Calculated properties

When Cu29Be3Ge4 (C2/m, monoclinic) is calculated with r2SCAN, the theoretical density is 8.65 g/cc, the energy relative to the most stable decomposition products is 13 meV/atom, the energy of cohesion is 3.89 eV per atom and the total density of states (TDOS) at E_F is 0.26 per eV per atom.
When the (11-20) Cs4NaSnWO3F9 surface (P3m1, trigonal) is calculated with r2SCAN, the surface energy σ is 0.33 J/m2.